## Zr4WC4 [I4/m]
HSE06 hybrid DFT results
formation energy per atom: -0.78 eV atom⁻¹

## PtCu [C2], -3.6% equibiaxial strain in (100), other strain components zero
EAM (force field) results
strain-induced change in total energy: 48.64 meV atom⁻¹
mean in-plane stress σ∥ (positive = tensile): -18.44 GPa

## Ba2TaPt4Si3 [P-4m2]
r2SCAN meta-GGA results
DOS near EF (about ±0.2 eV): 0.566 states/eV per atom
VRH shear modulus G: 42.77 GPa
Young's modulus (Voigt–Reuss–Hill average): 114.3 GPa
single-crystal elastic constant C11: 180.5 GPa
single-crystal elastic constant C12: 93.22 GPa
single-crystal elastic constant C13: 88.58 GPa

## W2GaC [P6_3/mmc]
GGA-PBEsol results
single-crystal elastic constant C33: 340.3 GPa
single-crystal elastic constant C44: 145.7 GPa
ν_VRH: 0.303
polycrystalline longitudinal elastic wave velocity vl: 5.004 km s⁻¹
isotropic aggregate VS: 2.662 km s⁻¹
elastic Debye temperature θD: 376.0 K

## In4N3P [Cm], +0.8% (001) biaxial strain
AM05 results
computed energy band gap: 0.00 eV

## ordered Ba0.5Sr0.5PtO3 [P3m1]
HSE06 hybrid DFT results
computed smallest direct gap: 3.734 eV

## Zr6FeSb2 [P-62m]
HISS results
V/N: 21.0 Å^3/atom

## C54-TiSi2, strained +1.5% in shear between [100] and [001]
r2SCAN meta-GGA results
⟨dNN⟩: 2.526 Å
shortest bond length from Ti to its first coordination sphere: 2.539 Å
longest Ti bond length in the first coordination shell: 2.781 Å